Simulation summary

formula  symmetry  case  method  remark  result
AuBaGe3  I4mm, #107  -  GGA-PBEsol  -  bulk modulus K 73 GPa
Al3In3NP5  P3m1, #156  external pressure of 1.5 GPa  GGA-PBEsol  -  volume 20.8 Å3/atom
SrTlSCl  R3m, #160  -  r²SCAN  -  lowest zone-center optical phonon frequency (negative if imaginary) 49.25 cm⁻¹; lattice thermal conductivity (κxx + κyy + κzz)/3 at room temperature 1.458 W/m-K; in-plane (⊥ c) lattice thermal conductivity at room temperature 1.873 W/m-K; c-axis component of the lattice thermal conductivity tensor at room temperature 0.627 W/m-K; average lattice thermal conductivity of the isotopically pure crystal at room temperature 1.463 W/m-K
ordered Al0.5Ga0.5  Cm, #8  -  HSE  -  DOS within ~0.4 eV of EF 0.142 states/eV per atom
ordered Mg0.5Zn0.5S0.875Se0.125  P3m1, #156  -  r²SCAN  -  εs 7.6
Zr2MoSe3Te3  Cm, #8  -  r2SCAN+rVV10  not the ground state  magnetic moment per atom 0.25 μB per atom
1T-tin diselenide  P-3m1, #164  +1.5% shear, axes [11-20] and [1-100]  HSE06+D3  -  mean nearest-neighbour (NN) spacing 2.688 angstrom; min. Sn–1NN distance 2.688 angstrom; longest Sn bond length in the first coordination shell 2.710 angstrom
TiCdTeO6  P312, #149  -  GGA-PBEsol  -  E_f -1.78 eV/atom
ordered ZrTaSi0.25Ge0.75  Amm2, #38  -  r²SCAN  -  density 9.976 g/cm3; mean nearest-neighbour (NN) spacing 2.766 angstrom; cell parameter a 5.465 angstrom; b-axis length 5.465 angstrom; cell parameter along the c axis 14.88 angstrom; average distance from Ge to its 9 nearest neighbors 2.797 angstrom
ZnRu2Sc3  P4/mmm, #123  -  HSE  -  calculated band-gap energy 0.00 eV
In3NAs2  P3m1, #156  +2% equibiaxial strain in (10-10)  optB88-vdW  -  DOS within ~0.2 eV of EF 0.141 states/eV per atom
AlSnF5  Immm, #71  -  MACE-MPA-0 (machine-learned potential)  -  volume 15.6 Å3/atom